{"compound": "Ruddlesden-Popper Ba2ZrO4", "space_group": "I4/mmm", "system": "(100) surface, 8.3 Å film", "method": "r²SCAN+D3(BJ)-ATM", "surface formation energy [J m-2]": 1.06}
{"compound": "Cu2ZnGeTe4", "space_group": "I-4", "system": "Pb substituting for Ge, 1 in 4", "method": "HSE06", "remark": "doubtful", "calculated largest spacing between adjacent energy levels near the Fermi level [eV]": 0.396}
{"compound": "Cd2Zn5S6Se", "space_group": "R3m", "system": "neutral Se-on-Zn antisite (site 1 of 5), 42-atom cell", "method": "HSE06", "average outward displacement of the defect's nearest neighbors [Å]": 0.200, "maximum host-atom displacement [Å]": 0.233}
{"compound": "monoclinic BiSbSeTe₂", "space_group": "Cm, No. 8", "system": "nanosheet, 1 monolayer", "method": "LDA", "remark": "doubtful: it includes the strain energy of another functional's geometry", "heat of formation [eV per atom]": -0.14}
{"compound": "Au3In4", "space_group": "I-43d", "method": "r2SCAN", "remark": "doubtful", "density of states within about 0.4 eV of the Fermi energy [states/eV per atom]": 0.284}
{"compound": "cubic BaSi₂", "system": "beryllium on the silicon site, 6.25% Be doping", "method": "r2SCAN", "remark": "doubtful: the moment doesn't fit the electron count, so bands are partly filled on this k-mesh", "net spin magnetization integrated over the cell [Bohr magnetons]": 0.889, "maximum local spin moment [Bohr magnetons]": 0.161}
{"compound": "(100) tetragonal RhMnSrGe₂ surface", "space_group": "I-4m2, No. 119", "system": "6.2 Å thick", "method": "r2SCAN", "density of states within about 0.2 eV of the Fermi energy [states/eV per atom]": 0.464, "near-EF spin polarization [%]": 3.56, "maximum local spin moment [Bohr magnetons]": 3.696}
{"compound": "MgCoB", "space_group": "P4/nmm", "method": "PBEsol", "lowest ω_opt(Γ) (< 0 if imaginary) [cm⁻¹]": 203.8}
{"compound": "trigonal Nb₂MnBa₃O₉", "space_group": "P-3m1, No. 164", "system": "neutral niobium vacancy, pure-element reservoirs, 30-atom supercell", "method": "r2SCAN", "remark": "doubtful", "E_form [eV]": 8.87}
{"compound": "MoRhCo2", "space_group": "P3m1", "system": "(11-20) surface, 4.0 Å film", "method": "HSE06", "remark": "doubtful: it includes the strain energy of another functional's geometry", "surface formation energy [J m-2]": 2.20}
{"compound": "TiSnSb", "space_group": "Fddd", "system": "(010) surface, 12.1 Å film", "method": "HSE12", "density of states within about 0.2 eV of the Fermi energy [states/eV per atom]": 0.390}
{"compound": "(10-10) hexagonal Ag₅Pt surface", "space_group": "P-62m, No. 189", "system": "17.0 Å thick", "method": "HSE12s", "calculated bandgap energy [eV]": 0.00}
{"compound": "Ta2RuNiSi2", "space_group": "R3m", "method": "SCAN+rVV10", "calculated largest spacing between adjacent energy levels near the Fermi level [eV]": 0.904, "calculated occupied-unoccupied gap [eV]": 0.904}
{"compound": "monoclinic AgPdF₄", "space_group": "P2₁/c, No. 14", "method": "r²SCAN+SOC", "density of states within about 0.4 eV of the Fermi energy [states/eV per atom]": 0.355}
{"compound": "In2Ga3PSb4", "space_group": "R3m", "method": "PET-OMat-S (machine-learned potential)", "elastic tensor component C44 [GPa]": 20.36, "Poisson's ratio (Hill)": 0.275, "empirically predicted hardness HV [GPa]": 3.400, "longitudinal wave velocity of the polycrystalline aggregate [km s⁻¹]": 3.744, "aggregate shear-wave velocity VS [km s⁻¹]": 2.087, "Debye characteristic temperature from elastic data [K]": 220.9}
{"compound": "CuAuYSi₂", "system": "(100) surface slab, ~10 Å thick", "method": "PBEsol", "density of states within about 0.2 eV of the Fermi energy [states/eV per atom]": 0.403}
{"compound": "(10-11) rhombohedral AlGa₂La₄ surface", "space_group": "R-3m, No. 166", "system": "13.3 Å thick", "method": "SOGGA", "remark": "doubtful: it includes the strain energy of another functional's geometry", "surface formation energy [J m-2]": 1.01}
{"compound": "monoclinic TiNb₂Ta₄C₇", "space_group": "Cm, No. 8", "system": "neutral tantalum antisite on the niobium site (site 2 of 2), pure-element reservoirs, 42-atom supercell", "method": "r²SCAN+rVV10+SOC", "remark": "doubtful: it includes the strain energy of another functional's geometry", "E_form [eV]": -0.12}
{"compound": "Ta3NbMo2", "space_group": "P4/mmm", "system": "(110) surface, 4.5 Å film", "method": "SG4", "workfunction [eV]": 4.46}
{"compound": "rhombohedral SnY₈Sb₃Te₄", "space_group": "R-3m, No. 166", "method": "HSE06", "density of states within about 0.4 eV of the Fermi energy [states/eV per atom]": 0.305, "polycrystalline shear modulus in the Voigt-Reuss-Hill approximation [GPa]": 37.72, "aggregate Young's modulus Y (VRH) [GPa]": 94.15, "elastic tensor component C11 [GPa]": 111.0, "elastic tensor component C12 [GPa]": 32.40, "elastic tensor component C13 [GPa]": 45.08}
{"compound": "tetragonal GaCs₂H₄F", "space_group": "P4/mmm, No. 123", "method": "PET-MAD-S 1.6+D3(BJ) (machine-learned potential)", "atomic volume [Å3/atom]": 20.1}
{"compound": "orthorhombic TaZr₃Si₂", "space_group": "Fmm2, No. 42", "system": "tungsten on the tantalum site, 1/6 substitution", "method": "r2SCAN", "energy of substitution [eV]": 0.82}
{"compound": "Y₂Sb", "system": "(001) surface slab, thickness of about 8 Å, with substitution of the outermost Y by Lu", "method": "HSE06", "density of states within about 0.2 eV of the Fermi energy [states/eV per atom]": 0.662}
{"compound": "trigonal Al₂Mg₂S₂Se₃", "space_group": "P-3m1, No. 164", "system": "nanosheet, 1 monolayer", "method": "rMGGAC", "ionization potential [eV]": 5.21}
{"compound": "orthorhombic ScOBr", "space_group": "Pmmn, No. 59", "system": "nanosheet, 2L", "method": "SCAN+rVV10", "ionization potential [eV]": 7.62}
{"compound": "triclinic CoCd₂As₂O₈", "space_group": "P-1, No. 2", "method": "PBEsol", "atomic volume [Å3/atom]": 13.0}
{"compound": "(100) orthorhombic Al₅Zn₂Sr surface", "space_group": "Immm, No. 71", "system": "10.4 Å thick", "method": "HSE06", "remark": "doubtful: it includes the strain energy of another functional's geometry", "surface formation energy [J m-2]": 0.73}
{"compound": "monoclinic Ga₆ZnCa₂", "space_group": "C2/m, No. 12", "system": "neutral gallium antisite on the zinc site, 36-atom simulation cell", "method": "r2SCAN", "density of states within about 0.4 eV of the Fermi energy [states/eV per atom]": 0.309}
{"compound": "(100) orthorhombic VNb₂ZrN₄ surface", "space_group": "Imm2, No. 44", "system": "4.5 Å thick", "method": "HSE06", "density of states within about 0.2 eV of the Fermi energy [states/eV per atom]": 0.503}
{"compound": "orthorhombic Pd₂SrAs₃P", "space_group": "Imm2, No. 44", "method": "MACE-MPA-0 (machine-learned potential)", "atomic volume [Å3/atom]": 22.9}
{"compound": "cubic In₂Ir", "space_group": "Fm-3m, No. 225", "method": "HSE06", "remark": "doubtful: it includes the strain energy of another functional's geometry", "heat of formation [eV per atom]": -0.27}
{"compound": "orthorhombic TiZrLu₂O₇", "space_group": "Imma, No. 74", "method": "DD-r²SCANH", "E_onset (α = 10 μm⁻¹) [eV]": 5.280, "optical reflectance for 589 nm light [%]": 12.64, "refractive index at a wavelength of 589 nm": 2.103, "imaginary refractive index (589 nm)": 0.000, "refractive index at a wavelength of 193 nm": 2.368, "imaginary refractive index (193 nm)": 0.711}